First-principles data

C_O + H near the interface of amorphous HfO2 on amorphous InGaZnO4, 6.7 Å deep in a-InGaZnO4, measured from interface 1 by HSE06 hybrid DFT (remark: one site in one model; includes a wider rearrangement of the stack; an unsure charge correction; the passivant doesn't stay bonded at the defect; a nearby site is lower; a lower state of another sort isn't counted; not checked against measurements) → E_bind (> 0 if bound) relative to interstitial H 5.8 Å into amorphous InGaZnO4, EF at VBM (a-InGaZnO4) -1.34 eV, hydrogen binding energy with respect to interstitial H 5.8 Å into amorphous InGaZnO4 (positive = bound), Fermi level in the middle of the amorphous InGaZnO4 band gap -1.34 eV